La<sub>2</sub>Au<sub>4</sub>SnBi in #164 was studied in r²SCAN, where its electronic DOS at the Fermi energy equals 0.38 per eV per atom.

Within r2SCAN+rVV10, Ca<sub>4</sub>SnBi<sub>2</sub> in #12 is found to have an electronic DOS at the Fermi energy of 0.002 per eV per atom.

Within r2SCAN+rVV10, V<sub>2</sub>Se<sub>3</sub>S in #6 is found to have an electronic DOS at the Fermi energy of 0.37 per eV per atom.

Within r²SCAN, Cu3Rh3Se8 in R-3m is found to have an electronic DOS at the Fermi energy of 0.80 per eV per atom.

Within r²SCAN, ScPdZn in #63 is found to have an electronic DOS at the Fermi energy of 0.53 per eV per atom.

Within r²SCAN, LaY<sub>3</sub>S<sub>4</sub> in #65 is found to have an electronic DOS at the Fermi energy of 0.46 per eV per atom.

ZrCu8In3 in R3m was studied in r²SCAN, where its electronic DOS at the Fermi energy equals 0.27 per eV per atom.

Er<sub>2</sub>CuGe<sub>6</sub> in #38 was studied in r²SCAN, where its electronic DOS at the Fermi energy equals 0.21 per eV per atom.

Sr2CuZn6Al in R-3m was studied in r²SCAN, where its electronic DOS at the Fermi energy equals 0.47 per eV per atom.

La<sub>2</sub>Pt<sub>3</sub>Zn<sub>4</sub>Ga in #115 was studied in r²SCAN, where its electronic DOS at the Fermi energy equals 0.48 per eV per atom.

Sr<sub>6</sub>Pd<sub>2</sub>In in #71 was studied in r²SCAN, where its electronic DOS at the Fermi energy equals 0.67 per eV per atom.

Within r²SCAN, Sr<sub>2</sub>Pt<sub>3</sub>AuAl<sub>4</sub> in #115 is found to have an electronic DOS at the Fermi energy of 0.50 per eV per atom.

Within r²SCAN, CeMgSn in #62 is found to have an electronic DOS at the Fermi energy of 0.38 per eV per atom.

hexagonal Mn<sub>5</sub>Si<sub>3</sub> in #193 was studied in r²SCAN, where its electronic DOS at the Fermi energy equals 0.35 per eV per atom.

La<sub>2</sub>Pd<sub>4</sub>Sn<sub>3</sub>Ge in #115 was studied in r²SCAN, where its electronic DOS at the Fermi energy equals 0.54 per eV per atom.

Nb<sub>6</sub>FeSn<sub>2</sub> in #189 was studied in r²SCAN, where its electronic DOS at the Fermi energy equals 0.62 per eV per atom.

Ti<sub>2</sub>Se<sub>3</sub> in #163 was studied in r²SCAN, where its electronic DOS at the Fermi energy equals 0.32 per eV per atom.

Within r²SCAN, Sr<sub>2</sub>Pt<sub>3</sub>Au<sub>4</sub> in #69 is found to have an electronic DOS at the Fermi energy of 0.28 per eV per atom.

Within r²SCAN, La<sub>2</sub>Ir<sub>3</sub>Si<sub>5</sub> in #72 is found to have an electronic DOS at the Fermi energy of 0.36 per eV per atom.

Within r2SCAN+U+rVV10, MnIrBr6 in P-31m is found to have an electronic DOS at the Fermi energy of 0.52 per eV per atom.

Within r²SCAN, Ru2GaGe in P4/mmm is found to have an electronic DOS at the Fermi energy of 0.51 per eV per atom.

Within r2SCAN+rVV10, Ho<sub>2</sub>Sb<sub>5</sub> in #11 is found to have an electronic DOS at the Fermi energy of 0.24 per eV per atom.

Within r²SCAN, Ni2PdCu5 in C2/m is found to have an electronic DOS at the Fermi energy of 0.58 per eV per atom.

V<sub>2</sub>Ru<sub>3</sub> in #139 was studied in r²SCAN, where its electronic DOS at the Fermi energy equals 0.74 per eV per atom.